Pca2_1 HfO₂:(La,Sc) with 6.25% La and 6.25% Sc on the cation sublattice and 3.12% charge-compensating V_O on the O sublattice, fully relaxed, one Hf₂₈La₂Sc₂O₆₂ SQS, uniform shift-across (SA) switching path through Pbcm, O passing through the cation planes by DFT (PBEsol) (remark: not checked against measurements) -> polarization switching barrier 145.7 meV per formula unit, relative energy of the reversed state (initial state = 0, dopants not redistributed) -4.1 meV per formula unit, ½ΔP on switching, c-axis component 66.3 μC/cm2
wurtzite AlN doped with 8.33% La on the cation sites, (0001) layer under equibiaxial strain of -2%, one Al₄₄La₄N₄₈ special quasi-random cell, domain-wall-free polarity inversion through the h-BN-like layered structure by HSE06 on r²SCAN+rVV10 geometries (remark: not checked against measurements) -> polarization switching barrier 543.5 meV per formula unit
polar orthorhombic (Pca21) HfO2 with Mo on 6.25% of the cation sites and compensating vacancies on 3.12% of the cation sites, stress-free, one quasi-random Hf29Mo2O64 cell, lowest unconstrained path found for polarization reversal in 32 formula units by r²SCAN+rVV10 (remark: not checked against measurements; the saddle is unconfirmed) -> polarization switching barrier 47.3 meV per formula unit
beryllium- and tin-codoped wurtzite GaN, with 16.7% and 16.7% of cation sites occupied, respectively, zero pressure, single Ga₃₂Be₈Sn₈N₄₈ SQS realization, uniform (no nucleation or domain walls) switching through the layered hexagonal structure by r2SCAN meta-GGA (remark: not checked against measurements) -> polarization switching barrier 396.4 meV per formula unit, relative energy of the reversed state (initial state = 0, dopants not redistributed) 0.8 meV per formula unit, ½ΔP on switching, c-axis component 133.0 μC/cm2
polar orthorhombic ZrO₂ (space group Pca2_1) with 12.5% of the cations replaced by Lu and 12.5% by Ta, fully relaxed, one Zr₂₄Lu₄Ta₄O₆₄ SQS, lowest unconstrained polarization switching pathway found for 32 f.u. by r²SCAN+rVV10 (remark: not checked against measurements) -> polarization switching barrier 29.3 meV per formula unit
polar orthorhombic (Pca21) ZrO₂ with Ti on 12.5% of the cation sites, zero stress, single Zr₂₈Ti₄O₆₄ SQS cell, homogeneous polarization switching with polar and spacer layers interchanged by HSE06 on r²SCAN+rVV10 geometries (remark: not checked against measurements; the band's highest image may be no saddle; may be too low, as this method's own top may lie elsewhere; another path to the same state is lower) -> polarization switching barrier 1.2 meV per formula unit
polar orthorhombic (Pca21) ZrO2 with Ge on 3.12% of the cation sites and uncompensated vacancies on 3.12% of the O sites, stress-free, one quasi-random Zr31GeO62 cell, uniform polarization reversal with the polar and spacer layers swapping roles by DFT (PBEsol) (remark: not checked against measurements) -> polarization switching barrier 32.0 meV per formula unit, relative energy of the reversed state (initial state = 0, dopants not redistributed) -0.2 meV per formula unit, ½ΔP on switching, c-axis component 50.5 μC/cm2
polar orthorhombic (Pca21) Hf₀.₅Zr₀.₅O₂ with Ce on 6.25% of the cation sites, fully relaxed, one Hf₁₅Zr₁₅Ce₂O₆₄ SQS, lowest unconstrained polarization switching pathway found for 32 f.u. by DFT-LDA (remark: not checked against measurements; its saddle is one of uniform reversal) -> polarization switching barrier 41.5 meV per formula unit
wurtzite GaN doped with 8.33% Y on the cation sites, (0001) layer, 0% biaxial strain, one quasi-random Ga₄₄Y₄N₄₈ structure, lowest polarization-inversion path found with no constraint on the path, 48 formula units by r²SCAN+rVV10 (remark: not checked against measurements) -> polarization switching barrier 101.9 meV per formula unit
polar orthorhombic (Pca21) Hf0.5Zr0.5O2 with Al on 6.25% of the cation sites and compensating vacancies on 1.56% of the O sites, (111) film at -1% biaxial strain, one quasi-random Hf15Zr15Al2O63 cell, lowest unconstrained path found for polarization reversal in 32 formula units by r²SCAN+rVV10 (remark: not checked against measurements) -> polarization switching barrier 21.9 meV per formula unit
wurtzite ZnO doped with 8.33% Mg on the cation sites, zero pressure, single Zn₄₄Mg₄O₄₈ SQS realization, uniform (no nucleation or domain walls) switching through the layered hexagonal structure by r²SCAN+rVV10 (remark: not checked against measurements) -> polarization switching barrier 92.0 meV per formula unit, relative energy of the reversed state (initial state = 0, dopants not redistributed) 0.0 meV per formula unit
polar orthorhombic (Pca21) Hf0.5Zr0.5O2 with Gd on 3.12% of the cation sites, Sc on 3.12% of the cation sites and compensating vacancies on 1.56% of the O sites, stress-free, one quasi-random Hf15Zr15GdScO63 cell, uniform polarization reversal with the polar and spacer layers swapping roles by r2SCAN meta-GGA (remark: not checked against measurements; another path to the same state is lower) -> polarization switching barrier 70.0 meV per formula unit
polar orthorhombic ZrO₂ (space group Pca2_1) with 6.25% of the cations replaced by In and 6.25% by Nb, fully relaxed, one Zr₂₈In₂Nb₂O₆₄ SQS, uniform shift-across (SA) switching path through Pbcm, O passing through the cation planes by DFT-LDA (remark: not checked against measurements) -> polarization switching barrier 124.5 meV per formula unit, relative energy of the reversed state (initial state = 0, dopants not redistributed) 1.1 meV per formula unit, ½ΔP on switching, c-axis component 66.2 μC/cm2
polar Pca2₁ phase of Hf₀.₅Zr₀.₅O₂ with 6.25 cat.% Sc and compensating vacancies on 1.56% of O sites, ε = 0% (biaxial), (111) film, Hf₁₅Zr₁₅Sc₂O₆₃ SQS supercell, uniform P reversal, oxygen moving across the cation planes via a Pbcm structure by DFT-LDA (remark: not checked against measurements) -> polarization switching barrier 152.0 meV per formula unit, relative energy of the reversed state (initial state = 0, dopants not redistributed) 2.2 meV per formula unit, ½ΔP on switching, c-axis component 66.6 μC/cm2
polar orthorhombic (Pca21) Hf₀.₅Zr₀.₅O₂ with Ce on 6.25% of the cation sites, Hf₁₅Zr₁₅Ce₂O₆₄ SQS (one configuration), (001) film strained biaxially by +1%, collective polarization reversal, o-t-o path by DFT-LDA (remark: not checked against measurements; the tetragonal structure is no minimum here, so the path may pass by others) -> polarization switching barrier 50.8 meV per formula unit, relative energy of the reversed state (initial state = 0, dopants not redistributed) 2.8 meV per formula unit, ½ΔP on switching, c-axis component 50.9 μC/cm2
layer-ordered wurtzite ZnO with Mg on 25% of cation sites, all in every second (0001) cation layer, zero stress, Zn₃₆Mg₁₂O₄₈ supercell, lowest-energy unconstrained polarization switching path found for 48 formula units by HSE06 on r²SCAN+rVV10 geometries (remark: not checked against measurements) -> polarization switching barrier 51.0 meV per formula unit